Relaxed structures from a DFT study of randomly placed Pd atoms on Al sites in Al (Fm-3m); 12.0 per 100 lattice sites

They can include metastable forms, forms that only their symmetry keeps from distorting, and reference structures, such as a clean host or a free molecule. Many lattices were held, and may come from another functional. Learned potentials proposed many of the starting structures, and made any amorphous part.

A periodic cell (183 Al and 25 Pd atoms), relaxed in PBEsol with the lattice free:
208
Lattice="3.9652 -9.9951 9.9444 3.9179 -7.9704 -11.8885 13.83 6.0016 0.0234" pbc="T T T"
Al 3.914 -7.966 -11.842
Al 5.926 -8 -9.951
Al 11.873 -6.007 -9.943
Al 10.063 -3.956 -9.897
Al 17.726 -3.965 -9.907
Al 13.63 -3.894 -9.894
Al 15.758 -2.039 -9.901
Pd 7.966 -6.101 -9.846
Pd 5.904 -9.971 -8.104
Al 9.859 -5.961 -7.952
Al 5.939 -5.931 -8.032
Al 7.87 -4.029 -8.038
Al 9.821 -9.965 -7.888
Al 4.038 -7.969 -7.893
Al 7.796 -7.989 -7.908
Al 11.832 -7.99 -7.911
Al 13.771 -5.895 -7.918
Al 17.842 -5.927 -7.875
Al 15.799 -3.945 -7.871
Al 13.703 -2 -7.921
Pd 11.812 -4.019 -7.849
Al 15.795 0.002 -7.849
Al 7.696 -9.984 -6.011
Al 9.808 -4.024 -5.952
Al 17.943 -3.976 -5.967
Pd 5.92 -12.015 -5.861
Al 9.844 -11.963 -5.907
Al 11.829 -9.973 -5.889
Pd 5.934 -7.995 -5.945
Al 9.811 -7.962 -5.943
Al 13.798 -7.909 -5.885
Al 17.813 -7.91 -5.874
Al 4.067 -5.98 -5.923
Al 7.795 -5.986 -5.891
Al 11.803 -5.939 -5.908
Al 15.785 -5.927 -5.949
Al 5.971 -3.976 -5.895
Al 13.764 -3.959 -5.916
Al 7.919 -2.01 -5.948
Al 11.738 -1.992 -5.882
Al 15.812 -1.997 -5.919
Al 13.808 -0.005 -5.93
Al 15.826 -11.996 -3.99
Al 9.757 -9.975 -3.965
Al 4.055 -7.961 -4.032
Al 7.799 -7.967 -3.977
Al 15.831 0.044 -3.987
Al 13.813 1.967 -3.959
Al 9.848 -13.996 -3.917
Al 7.857 -11.979 -3.915
Al 11.852 -12.025 -3.884
Al 5.925 -10.015 -3.892
Al 13.854 -10.009 -3.902
Al 17.797 -10 -3.86
Al 11.83 -7.967 -3.895
Al 19.727 -8.001 -3.888
Al 15.825 -7.906 -3.914
Pd 5.935 -5.997 -3.894
Al 9.827 -5.973 -3.933
Al 17.803 -5.953 -3.9
Al 13.821 -5.924 -3.896
Al 4.016 -4.039 -3.932
Al 15.846 -3.98 -3.944
Al 11.795 -3.943 -3.875
Al 5.944 -2.024 -3.885
Al 13.769 -1.965 -3.915
Al 7.956 -0.009 -3.917
Al 11.765 -0.001 -3.93
Al 7.814 -3.981 -3.79
Al 9.785 -2.013 -3.832
Pd 15.769 -14.015 -2.06
Pd 7.79 -1.881 -2.082
Pd 7.851 -9.993 -1.965
Al 9.8 -8.025 -1.993
Al 4.024 -5.963 -2
Al 7.801 -5.97 -1.97
Al 11.8 -5.958 -1.952
Pd 9.868 -4.105 -2.025
Al 1.934 -4.003 -1.982
Al 3.919 -2.02 -2.026
Al 15.859 -1.932 -1.975
Al 5.936 0.069 -1.973
Pd 9.926 0.22 -1.979
Al 11.806 2.085 -1.982
Al 13.795 4.054 -1.981
Al 7.877 -14.025 -1.929
Al 13.903 -12.062 -1.917
Al 5.939 -11.951 -1.91
Al 9.85 -11.975 -1.931
Al 17.686 -12.017 -1.89
Al 11.854 -10.01 -1.933
Al 15.799 -9.982 -1.935
Pd 19.757 -10.026 -1.91
Al 5.91 -8.014 -1.944
Al 13.859 -7.954 -1.945
Al 17.764 -7.961 -1.931
Pd 15.788 -5.914 -1.909
Al 13.846 -3.956 -1.94
Al 17.756 -3.968 -1.944
Al 11.644 -1.95 -1.881
Al 13.808 0.02 -1.949
Al 9.916 -15.941 -1.844
Al 11.85 -14.046 -1.804
Pd 5.819 -4.001 -1.828
Al 7.991 -3.825 -0.195
Pd 4.019 -7.968 -0.063
Al 1.992 -1.988 -0.063
Al 5.949 -2.006 -0.076
Al 8.038 -0.1 -0.142
Al 7.85 -15.989 0.046
Pd 9.8 -13.874 0.033
Al 7.889 -12.014 0.035
Al 11.843 -11.982 0.042
Al 5.915 -9.986 0.009
Al 9.83 -9.966 0.01
Al 13.842 -9.986 0.011
Al 17.801 -9.982 0.037
Al 7.905 -7.983 -0.015
Al 11.834 -7.975 0.009
Al 19.713 -7.997 0.01
Al 15.788 -7.934 0.049
Al 5.933 -5.954 0.039
Al 9.834 -5.986 -0.025
Al 17.753 -5.997 0.024
Al 13.834 -5.95 0.01
Al 3.941 -3.969 0
Al 11.757 -3.951 -0.024
Al 15.834 -3.952 0.019
Al 13.799 -1.976 -0.008
Al 3.987 0.008 -0.005
Al 11.751 0.006 -0.003
Al 15.857 -0.002 0.016
Al 5.985 2.016 0.045
Al 9.846 2.106 -0.023
Al 13.763 2.061 0.005
Pd 11.767 4.01 -0.048
Pd 15.815 -11.793 0.067
Pd 9.904 -2.002 0.198
Al 7.89 -14.021 2.047
Al 5.937 -12.009 2.04
Al 9.874 -12.011 2.016
Al 13.876 -12.037 1.988
Al 11.881 -10.003 2.017
Al 5.893 -7.993 1.989
Al 9.898 -7.998 2.026
Al 17.784 -7.993 2.044
Al 3.949 -5.992 1.989
Al 7.922 -5.969 1.981
Al 11.828 -5.974 2.016
Al 1.959 -3.984 1.965
Al 5.953 -3.96 2.001
Al 9.892 -3.98 2.031
Al 13.814 -3.972 1.989
Al 17.78 -3.975 1.981
Al 3.955 -2.039 1.978
Al 7.927 -2.003 1.983
Al 11.854 -1.981 2.016
Al 15.835 -1.994 1.996
Al 5.955 -0.018 1.965
Al 9.88 0.012 2.001
Al 13.819 0.042 1.988
Al 11.79 2.085 1.962
Al 7.896 -9.993 2.066
Al 15.759 -9.959 2.079
Al 13.813 -7.972 2.055
Al 15.804 -5.982 2.088
Al 7.899 -12.036 4.042
Al 5.902 -9.975 4.032
Pd 13.765 -10.048 3.972
Al 3.928 -8.025 4.035
Al 7.917 -8 4.043
Pd 19.742 -7.977 4.018
Al 5.916 -6 3.997
Al 17.794 -5.994 4.042
Al 3.872 -3.982 4.003
Al 7.935 -4.013 4.008
Al 15.812 -3.989 4.027
Al 13.86 -2.009 4.038
Al 11.878 0.037 3.987
Al 15.807 -0.03 4.03
Al 9.889 -9.994 4.072
Al 11.863 -8.007 4.102
Al 15.733 -7.99 4.065
Al 9.936 -6.046 4.106
Al 13.808 -5.91 4.092
Al 11.892 -4.004 4.09
Al 9.925 -2.006 4.069
Al 5.917 -12.014 5.965
Al 7.937 -10.007 6.009
Pd 9.89 -8.104 5.984
Al 5.885 -8.035 5.989
Al 13.833 -7.974 5.998
Al 3.92 -5.975 5.985
Al 7.899 -6.03 5.991
Pd 11.901 -6.012 5.954
Al 15.836 -5.948 5.962
Al 9.907 -4.022 6.002
Pd 17.788 -4.024 6.007
Al 15.815 -2.069 6.007
Al 11.929 -1.972 6.004
Pd 13.905 -3.904 6.06
Al 11.869 -7.93 7.894
Al 9.923 -6.039 7.908
Al 13.835 -5.897 7.896
Al 5.903 -9.965 7.96
Al 3.92 -8.028 7.984
Al 7.945 -7.976 7.963
Al 15.825 -4.005 8.022

A periodic cell (183 Al and 25 Pd atoms), relaxed in PBEsol with the lattice free:
208
Lattice="3.9605 -7.9096 -11.9329 -11.8737 3.9802 -7.9697 7.9338 11.93 -4.0172" pbc="T T T"
Al -0.033 6.135 -21.974
Al -1.949 4.021 -21.882
Al -5.953 -2.037 -19.896
Al -3.959 0.048 -19.916
Al -1.958 2.01 -19.905
Al -3.949 4.008 -19.914
Al 0.04 4.028 -19.923
Al -1.943 6.006 -19.923
Al 1.997 5.99 -19.883
Al 5.93 6.012 -19.901
Al 0.006 7.994 -19.914
Al -7.944 -2.076 -17.967
Al -5.949 0.006 -17.955
Pd -0.094 2.033 -18.048
Al -5.884 -3.969 -17.935
Al -3.941 -2.005 -17.95
Al -1.94 0.04 -17.914
Al 3.908 1.936 -17.903
Al -3.991 2.019 -17.917
Al -1.896 3.994 -17.887
Al 5.923 4.008 -17.939
Pd 3.861 5.921 -17.861
Al -3.964 6.004 -17.928
Al -0.006 6.024 -17.899
Al -2.005 8.02 -17.91
Al 2.031 7.974 -17.942
Al 0.018 9.999 -17.94
Al 1.851 3.876 -17.783
Al 0.216 0.163 -16.113
Al -5.915 -1.995 -15.954
Al -7.886 -0.022 -15.977
Al 5.982 2.021 -15.964
Al -1.853 2.058 -15.984
Al -3.948 3.996 -15.961
Al 5.917 6.009 -15.959
Al -3.988 7.998 -15.952
Al -1.982 10.003 -15.954
Al -3.907 -3.962 -15.865
Al 0.01 -3.933 -15.915
Al 1.972 -1.976 -15.942
Al -1.868 -1.905 -15.944
Al -3.896 0.039 -15.944
Al 3.874 0.048 -15.944
Al -5.974 2.042 -15.95
Pd 2.139 2.026 -15.857
Al 3.963 4.02 -15.948
Al 7.913 4.025 -15.921
Pd 0.001 4.161 -15.872
Al -1.938 5.999 -15.924
Al 2.002 6.02 -15.946
Al 0.059 8.027 -15.943
Al 4.003 7.964 -15.945
Al 2.061 9.956 -15.92
Al 0.105 2.084 -14.054
Pd 3.913 -1.872 -13.968
Pd 0.006 -1.83 -14.013
Al 1.96 0.038 -13.956
Al -1.837 0.096 -13.975
Al -7.942 2.033 -13.97
Al -3.904 2.048 -13.987
Al 7.943 2.059 -13.961
Al -5.963 3.999 -13.957
Al 1.974 4.005 -13.99
Al -3.945 5.955 -13.963
Pd 1.979 7.945 -13.965
Al -5.968 7.955 -13.971
Al -1.974 7.983 -13.957
Al 0.064 9.945 -13.957
Al -3.974 10.041 -13.992
Al -1.975 11.969 -13.962
Al 0.02 -5.975 -13.897
Al -1.944 -3.934 -13.94
Al 1.975 -3.924 -13.932
Al -3.919 -1.917 -13.924
Al 5.879 0.044 -13.949
Al -5.913 0.051 -13.944
Al 3.947 2.07 -13.922
Al -1.899 3.99 -13.931
Al 5.872 4.041 -13.933
Pd 9.806 4.065 -13.86
Al 0.068 6.01 -13.934
Al 3.897 6.014 -13.895
Al 7.898 6.006 -13.899
Al 5.999 7.926 -13.895
Al 3.973 9.877 -13.934
Al 0.008 -3.938 -11.982
Al 3.945 -3.913 -11.99
Al 1.939 -1.969 -11.981
Al 5.882 -1.952 -11.975
Al -1.909 -1.939 -11.969
Al 3.89 0.038 -11.991
Al 0.065 0.126 -11.956
Al -9.908 1.962 -11.952
Pd 2.044 1.985 -12.044
Al 5.945 2.005 -11.96
Al -7.959 4.008 -11.964
Al 7.891 3.999 -11.984
Pd 5.862 5.933 -11.974
Al 9.908 6.014 -11.998
Al -3.954 7.95 -11.993
Pd 8.033 7.987 -12.023
Al -5.927 9.957 -12.005
Al -1.957 9.953 -11.99
Al 0.07 11.929 -11.979
Al -3.996 11.956 -11.976
Al -2.028 13.957 -12.019
Al 1.982 -5.988 -11.895
Al -7.847 0.035 -11.914
Al -3.895 0.053 -11.926
Al -5.906 2.033 -11.931
Al -1.942 2.023 -11.912
Al 0.084 3.904 -11.942
Al -3.902 3.985 -11.86
Al 3.851 4.044 -11.901
Al -5.934 5.935 -11.94
Al -1.889 5.946 -11.939
Al 3.957 7.936 -11.94
Al 0.071 7.977 -11.887
Al 2.02 9.94 -11.95
Al 1.918 6.018 -11.836
Al 7.883 6.027 -10.093
Al 1.975 -3.932 -9.972
Al -1.98 0.036 -9.952
Al 5.866 0.032 -9.96
Al 1.95 0.074 -9.986
Pd -0.018 1.928 -9.952
Pd -3.985 2.009 -9.961
Al 3.918 2.022 -9.981
Al -9.974 3.945 -9.989
Al 5.917 4.038 -9.992
Pd -0.047 6.001 -10.001
Al -5.936 7.932 -9.954
Al -1.97 7.966 -9.994
Al 6.039 7.983 -10.024
Al 4.002 9.904 -10
Al -3.945 9.959 -10.005
Al 0.05 9.967 -9.966
Al -1.975 11.96 -9.97
Al 2.021 12.003 -9.955
Al 0.002 13.942 -10.022
Al -0.001 -1.98 -9.933
Al 3.92 -1.92 -9.916
Al -5.889 0.082 -9.928
Al -7.96 2.052 -9.93
Al 1.827 3.934 -9.908
Al -5.925 3.966 -9.92
Al -1.794 3.962 -9.916
Al -7.958 5.904 -9.918
Al -3.943 5.992 -9.93
Al 4.007 6.05 -9.943
Pd 2.129 7.992 -9.919
Al 1.898 5.994 -8.076
Pd 8.044 7.912 -8.114
Al 0.027 7.957 -8.066
Pd 5.879 10.057 -8.094
Al -1.946 -1.978 -7.976
Al 1.934 -1.954 -7.969
Al -0.034 0.049 -7.973
Al -5.895 2.01 -7.952
Al -1.913 2.021 -8.01
Al 1.924 2.02 -7.998
Al 5.899 1.986 -7.971
Pd -7.815 3.936 -7.977
Al -3.887 3.93 -8.001
Al 3.95 4.047 -8.034
Al -1.892 5.918 -8.016
Al 4.057 8.017 -7.968
Al 1.982 9.933 -7.987
Al 3.973 11.946 -8.043
Al -3.939 0.028 -7.945
Pd 3.883 0.053 -7.94
Al -5.901 5.929 -7.947
Al 5.992 6.099 -7.946
Al -3.893 7.975 -7.931
Al -1.984 9.894 -7.917
Al -0.043 11.91 -7.896
Pd 0.011 3.967 -7.802
Al 7.774 9.82 -6.183
Pd -1.888 7.787 -6.098
Al 5.971 11.936 -6.059
Al 1.965 -3.942 -6
Al -1.977 0.047 -6.004
Al 1.944 0.019 -5.995
Pd -3.894 2.008 -5.969
Al 3.904 2.002 -6.007
Al -5.882 3.94 -5.979
Al -1.954 3.929 -5.982
Al 1.974 3.966 -5.978
Al -3.893 5.949 -6.049
Al 0.011 5.945 -6
Al 3.946 5.993 -6.03
Al 1.977 7.949 -6.001
Al 4.074 9.924 -6.032
Al -0.032 -1.994 -5.944
Al 0.047 2 -5.928
Pd 5.915 7.949 -5.887
Al -0.026 0.017 -4.021
Al -1.997 2.034 -3.987
Pd 1.976 2.005 -3.962
Al 3.928 3.954 -3.985
Al 1.938 6.008 -3.99
Al 4.002 7.976 -4.021
Al 5.979 10.034 -3.992
Al 0.001 3.992 -3.925
Al 0.002 1.949 -1.991
Al 1.956 3.937 -1.997
Al 3.966 5.95 -2.039
Pd -0.003 -0.042 -0.117

A periodic cell (183 Al and 25 Pd atoms), relaxed in PBEsol with the lattice free:
208
Lattice="-0.0106 7.936 11.9393 -0.0181 -11.9493 7.9899 15.8128 0.0104 -0.0209" pbc="T T T"
Al 7.917 -0.034 0.028
Al 11.842 -0.051 0.058
Al 0.028 -2.008 1.967
Al 3.885 -2.007 2.01
Pd 7.853 -1.957 1.99
Pd 12.018 -2.009 1.986
Al 5.941 -0.057 1.997
Al 1.94 -0.031 2.032
Al 9.885 -0.003 1.996
Al 13.865 -0.013 1.977
Al 9.894 -2.055 3.801
Al 11.858 -3.953 3.896
Pd 0.046 -3.9 3.86
Al 7.929 -3.945 3.877
Al 11.869 -0.07 3.925
Al 7.903 -0.039 3.949
Al 9.884 1.995 3.936
Al 13.855 2.021 3.942
Al 3.933 -3.99 3.999
Al 1.886 -2.025 4.035
Al 5.947 -2.015 3.98
Al 13.91 -1.992 4.006
Al 0.004 0.034 4.008
Al 3.937 0.005 3.996
Al 1.985 2.004 3.968
Al 5.892 2.037 3.963
Al 14.037 -4.087 5.79
Al 11.881 -5.931 5.903
Al 1.836 -4.003 5.93
Al 9.908 -0.063 5.941
Al 7.895 2.001 5.941
Al 1.885 -7.914 5.995
Al 5.914 -7.924 5.987
Al 9.867 -7.914 6.023
Al 13.889 -7.854 5.962
Pd 0.093 -5.973 5.99
Al 3.932 -5.987 6.016
Al 7.869 -5.929 6
Al 5.924 -4.004 6.01
Al 9.881 -3.993 5.974
Al 11.862 -2.053 5.954
Al 3.942 -2.025 5.984
Al 7.932 -2.038 5.984
Pd 15.785 -1.863 6.015
Al 1.959 -0.016 6.001
Al 5.906 -0.019 5.991
Al 13.817 -0.005 5.983
Al 0.026 2.023 5.983
Al 3.913 2.041 6.039
Al 11.852 1.95 5.951
Al 2.002 3.955 6.11
Pd 15.681 -8.08 7.948
Al 13.959 -6 7.946
Al 11.934 -4.067 7.944
Pd 7.882 -3.916 7.928
Al 9.916 -2.035 7.933
Al 13.858 -2.039 7.896
Pd 1.96 1.857 7.909
Al 9.912 1.936 7.943
Al 11.861 3.957 7.946
Al 3.893 -11.93 8
Al 13.82 -9.955 7.972
Al 1.926 -9.854 7.997
Al 5.89 -9.935 8.008
Al 9.855 -9.939 8.005
Al 3.932 -7.953 8.033
Al 11.849 -7.862 7.981
Al 1.874 -6.084 7.97
Al 9.801 -5.924 8.016
Al 0.01 -4.02 8
Al 3.881 -4.048 8.016
Al 1.921 -2.046 7.965
Al 5.913 -2.035 7.997
Al 3.898 -0.068 7.976
Pd 11.901 -0.082 7.998
Al 0.007 0.022 7.99
Al 7.882 -0.004 7.968
Al 13.809 1.938 7.958
Al 5.909 2.006 7.954
Al 0 3.878 8.016
Al 7.93 3.98 7.952
Pd 3.976 4.058 8.004
Al 7.848 -7.915 8.101
Al 5.97 -5.983 8.116
Al 3.916 2.001 9.842
Al 1.951 3.827 9.842
Al 13.84 -7.922 9.946
Pd 11.9 -5.906 9.935
Al 5.98 -3.973 9.939
Al 9.873 -3.992 9.912
Al 13.864 -4.015 9.945
Pd 3.917 -2.033 9.944
Al 7.943 -2.002 9.929
Al 11.859 -2.005 9.926
Al 9.887 -0.07 9.944
Al 1.911 0.02 9.897
Al 5.895 -0.025 9.925
Al 13.804 -0.03 9.915
Al 11.809 1.924 9.943
Al 5.912 3.956 9.944
Al 9.889 3.994 9.942
Al 13.802 3.951 9.924
Al 0.015 5.971 9.909
Al 3.923 5.957 9.937
Al 11.834 5.995 9.91
Al 0.02 -9.875 9.953
Al 3.911 -9.938 9.973
Al 7.846 -9.946 9.98
Al 11.872 -9.928 9.959
Pd 2.001 -8.052 10.002
Pd 5.834 -8.044 9.995
Al 9.896 -7.913 9.962
Al 0.13 -6.106 10.02
Al 3.837 -6.037 9.991
Pd 7.977 -5.934 10.029
Al 1.93 -3.987 9.986
Al 15.762 -1.991 9.992
Pd 15.699 1.944 10.02
Al 7.908 1.992 9.964
Al 7.917 5.945 9.956
Al 5.925 -6.032 11.834
Al 3.846 -7.931 11.941
Al 7.869 -7.918 11.859
Al 11.849 -7.921 11.917
Al 9.887 -5.982 11.912
Al 13.832 -6.006 11.913
Al 0.001 -3.992 11.946
Al 3.94 -3.982 11.886
Al 7.899 -3.983 11.925
Al 11.858 -3.967 11.87
Pd 9.866 -2.085 11.895
Al 5.861 -1.981 11.905
Pd 13.799 -1.953 11.922
Al 1.976 -1.929 11.93
Al 7.91 -0.063 11.933
Al 11.836 -0.053 11.944
Al 3.893 0.006 11.856
Al 15.759 -0.001 11.931
Al 1.921 1.95 11.942
Al 5.892 1.967 11.945
Al 9.856 1.981 11.947
Al 13.81 1.996 11.925
Al -0.003 3.932 11.891
Al 3.905 3.931 11.945
Al 1.948 5.911 11.883
Al 5.907 5.937 11.949
Al 13.842 5.938 11.919
Al 0.103 -7.931 11.999
Pd 2.02 -5.896 12.023
Al 11.838 3.983 12.035
Al 7.915 3.996 12.05
Al 9.887 5.897 12.136
Al 9.864 -7.948 13.92
Al 7.866 -5.958 13.945
Al 1.996 -3.972 13.883
Al 5.866 -3.978 13.908
Al 9.889 -3.979 13.888
Al 13.816 -3.984 13.876
Al 7.895 -2.021 13.931
Al 11.867 -2.034 13.926
Al 15.791 -1.982 13.906
Al 9.892 -0.117 13.918
Pd 1.827 0.042 13.862
Al 13.79 -0.046 13.912
Al 7.887 1.919 13.928
Al 11.823 1.939 13.934
Pd 9.876 3.8 13.931
Al 5.879 3.963 13.937
Al 5.864 -7.942 13.978
Al 13.854 -7.95 13.962
Al 0.057 -5.98 13.974
Al 3.903 -5.999 13.957
Al 11.858 -5.926 13.976
Al 3.846 -1.866 13.984
Al 5.888 -0.045 13.953
Al 3.86 1.855 14.008
Al 15.748 1.983 13.982
Al 1.934 3.926 13.956
Al 13.886 3.949 13.97
Pd 13.696 1.933 15.821
Al 9.892 -5.925 15.93
Al 13.825 -5.945 15.94
Al 0.081 -3.975 15.936
Al 7.864 -3.984 15.948
Pd 11.873 -3.935 15.865
Al 5.823 -1.98 15.939
Al 1.95 -1.85 15.933
Al 7.912 -0.031 15.924
Al 11.843 0.002 15.915
Al 15.712 0.061 15.909
Al 1.917 1.93 15.945
Al 5.91 1.966 15.916
Al 9.828 1.978 15.907
Al 1.971 -5.996 16.001
Al 5.879 -5.983 15.957
Al 3.842 -3.949 15.952
Al 9.897 -2.056 15.961
Al 13.846 -2.038 15.954
Pd 3.927 0.027 16.03
Al 5.897 -3.996 17.936
Al 13.781 -3.996 17.919
Al 0.008 -2.03 17.923
Al 11.852 -1.992 17.925
Pd 1.989 -3.997 17.951
Al 9.877 -4.024 17.979
Al 3.869 -1.961 17.952
Al 7.872 -1.999 17.958
Al 0.017 -4.019 19.9
